First-principles data

Compound; Symmetry; Case; Theory; Remark; Result
Cl on O's site in amorphous In-Ga-Zn oxide (In:Ga:Zn = 1:4:1); -; at an O site originally bonded to Ga at 1.85 Å, Ga at 1.90 Å, Ga at 2.13 Å, Zn at 2.20 Å; HISS; "a learned potential made the glass; not checked against measurements; one site in one model"; (1+/1-) CTL below the CBM 0.12 eV
a-Ga-Zn-O (cation ratio Ga:Zn = 1:2); -; "O atom (bonded to 1 Ga and 2 Zn; 2.82 Å from the defect) at interstitial H (charge +1; as a hydroxyl; nearest metals Zn at 2.3 Å, Zn at 2.5 Å, Ga at 2.6 Å, Zn at 2.8 Å and Zn at 2.9 Å)"; LAK on r²SCAN geometries; "such values missed their lab check; a learned potential made the glass; the sign means little, as η is near 1"; ¹⁷O quadrupole coupling constant (C_Q) -2.92 MHz
polar orthorhombic (Pca21) Hf0.5Zr0.5O2 with uncompensated vacancies on 1.56% of the O sites; -; (001) film at +2% biaxial strain, one quasi-random Hf16Zr16O63 cell, uniform polarization reversal with the polar and spacer layers swapping roles; r2SCAN meta-GGA; "the same calculation in r2SCAN+rVV10 missed its lab check; real films switch at far lower fields"; "theoretical intrinsic coercivity from the steepest slope of the polarization-reversal path, forward 26.9 MV/cm; intrinsic coercive field from max. dE/dP along the path, backward switching 21.9 MV/cm"
the gas-phase protolysis MoBr4 + CH3CH(CH3)OH → Mo(CH3CH(CH3)O)Br3 + HBr; -; -; ωB97M-V//ωB97X-D3(BJ); this method missed its lab check on transition metals' reaction enthalpies; "ΔH of reaction at 298 K 3.7 kJ mol⁻¹; Gibbs free energy of the products relative to the reactants at 100 °C and 1 bar 8.8 kJ mol⁻¹; Gibbs free energy of the products relative to the reactants at 200 °C and 1 bar 10.5 kJ mol⁻¹; Gibbs free energy of the products relative to the reactants at 300 °C and 1 bar 12.2 kJ mol⁻¹; Gibbs free energy of the products relative to the reactants at 400 °C and 1 bar 13.8 kJ mol⁻¹"
gas-phase protolysis SiH(N(CH3)2)3 + HCOOH → SiH(N(CH3)2)2(OCHO) + HN(CH3)2; -; -; transition-state theory with Eckart tunneling on PW6B95-D3(BJ)//ωB97X-D3(BJ); "the same calculation in ωB97M-V missed its lab check on rates; overstated, as the saddle lies below the reactants"; "log₁₀ of the second-order rate constant (cm³ molecule⁻¹ s⁻¹) in the infinite-pressure limit at 100 °C -12.9; log₁₀ of the second-order rate constant (cm³ molecule⁻¹ s⁻¹) in the infinite-pressure limit at 200 °C -13.4; log₁₀ of the second-order rate constant (cm³ molecule⁻¹ s⁻¹) in the infinite-pressure limit at 300 °C -13.7; log₁₀ of the second-order rate constant (cm³ molecule⁻¹ s⁻¹) in the infinite-pressure limit at 400 °C -13.9"
adsorbate-free (100) surface of Si0.5Ge0.5 with p(2×2)-ordered tilted dimers; -; O atom (bonded to 2 O) of intact adsorbed O3, areal coverage of 0.82 per square nanometer; r²SCAN ΔSCF on r²SCAN+rVV10 geometries; "one random arrangement of the alloy; at best metastable, as a reacted form is lower; less sure, as electrons probably drifted into a level that the hole pulls down"; O 1s binding energy (referenced to the vacuum level of the adsorbate-free surface, calibrated to one measured line) 537.86 eV
molybdenum phosphide; P-6m2, No. 187; unsupported nanowire of diameter 1.21 nm with its axis along [2-1-10], made, periodic Mo13P13 cell of 26 atoms, current parallel to the wire, at 300 K; RPBE on rescaled r²SCAN geometries; "not checked against measurements; functionals differ widely on its moments"; "bulk-normalized conductivity (CRTA, same τ as bulk) 0.246; G↑/(G↑ + G↓) in the ballistic limit (↑ = majority spin) 46 %"
3C-silicon carbide; F-43m, No. 216; Pt_{Si}, 3C polytype, charge +1, spin 1/2, about C1 symmetry, nucleus: Pt with 4 C at 2.01 to 2.03 Å, part of the defect and with the most spin; HSE06 hybrid DFT; "transition-metal guests' couplings missed their lab check; much of the isotropic part may be the PAW potential's error; the orbital term is left out, and may be large"; "platinum-195 hyperfine interaction principal value of least magnitude 101 MHz; intermediate-magnitude principal value of the ¹⁹⁵Pt hyperfine tensor -812 MHz; platinum-195 hyperfine interaction principal value of largest magnitude -1014 MHz; core-polarisation contribution to the ¹⁹⁵Pt Fermi-contact hyperfine constant -339 MHz"
monoclinic ZrO2; P21/c; Al on Zr's site next to a vacancy of O, charge +2, spin 1/2, on the O site with 3 Zr at a mean 2.09 Å, about C1 symmetry, nucleus: O with 3 Zr at 2.02 to 2.23 Å, 2.58 Å from the atom with the most spin; HSE06 hybrid DFT; -; "smallest-magnitude principal value of the ¹⁷O hyperfine tensor -5.58 MHz; oxygen-17 hyperfine interaction tensor eigenvalue with the middle absolute value -5.96 MHz; ¹⁷O principal hyperfine coupling constant (largest in magnitude) -33.2 MHz; core correction A1c to the ¹⁷O Fermi-contact hyperfine coupling 7.51 MHz"
free-standing HfO2 slab (parent phase: polar orthorhombic Pca21, orientation: (010), cation layers: 6); -; polar axis c, 2×1 cell, bare, doped with 2 La for Hf and 1 O vacancy per 53 Å² cell, dopants in the outermost cation layer at the face with the higher vacuum level before doping; LDA on r²SCAN+rVV10 geometries; "the same calculation in r2SCAN+rVV10 missed its lab check; includes a lasting rearrangement of the host; includes the doped film's leaving its phase with the dopants in the middle"; E_seg vs. slab center (negative favors segregation) -0.377 eV per La
H3PO4-assisted aqueous Si–N bond hydrolysis at SiF2-NH in the cyclic silicon nitride cluster model SiF2NH(SiH2NH)2; -; extra explicit waters: 3, etchant: 1 M, mechanism: associative, path: alternative to the lowest found; ωB97M-V/C-PCM//B3LYP-D4; "this method missed its lab check; the vibrations don't confirm a saddle; ωB97M-V's Si-N barriers are far below those from measured etch rates"; overall free-energy barrier ΔG‡ (25 °C, largest climb from the reactants or any earlier minimum) 86.5 kJ mol⁻¹
α-gallium(III) nitride; -; Fe_{Ga}–N_{i} center, charge 0, Cs symmetry, local vibrational mode: the highest of 4, mainly a stretch of N-N; r2SCAN meta-GGA; -; "isotopic shift in harmonic frequency on replacing the defect's ¹⁴N with ¹⁵N -24.1 cm-1; change in harmonic vibrational wavenumber when one ¹⁴N lying 1.32 Å from the defect's nitrogen is replaced by ¹⁵N -18.0 cm-1"
amorphous indium tin zinc oxide (In:Sn:Zn = 1:1:1 in atomic ratio) with interstitial hydrogen; -; realization no. 5 of the 150-atom cell; DD-PBE0; "a learned potential made the glass; the activation energy is too high, to judge by measurements on In-Ga-Zn oxides"; migration energy for long-range transport measured from the global-minimum site, charge state +1 1.56 eV
monoclinic HfO2; P21/c; Zr on Hf's site next to a vacancy of O, charge -1, spin 1/2, on the O site with 4 Hf at a mean 2.20 Å, about C1 symmetry, nucleus: Hf with 6 O at 2.02 to 2.28 Å, 3.28 Å from the atom with the most spin; PBEsol on HSE06 geometries; "hardly checked against measurements for such a metal; the orbital term is left out, and may be large; the isotropic part lacks core polarization"; "¹⁷⁷Hf isotropic hyperfine parameter a_iso 2.21 MHz; ¹⁷⁷Hf dipolar HFC A_dip (A∥ = A_iso + 2A_dip) -2.49 MHz"
niobium trialuminide; I4/mmm, No. 139; vacancy-mediated Be diffusion, substitutional on the Al site, paired with an Al vacancy, chemical potentials limited by the elemental phases or spontaneous vacancy formation, competing compounds neglected; r2SCAN meta-GGA; "this method missed its lab check; diffusion in real samples may be far faster"; "Nb-rich activation energy for diffusion via equilibrium vacancies 3.15 eV; Al-rich activation energy for diffusion via equilibrium vacancies 3.79 eV"
HfSSe(S-Hf-Se)/SnS2 in AbC CbA stacking, HfSSe on top and its atoms listed from the bottom; -; stacking order: bottom → top, anions: uppercase, in-plane lattices: strained to match; HSE06-D3(BJ) on r²SCAN+rVV10 geometries; "not checked against measurements; sensitive to the layer spacing, which this method didn't relax"; relative energy ΔE (reference: AbC AcB stacking) 98.79 meV per unit cell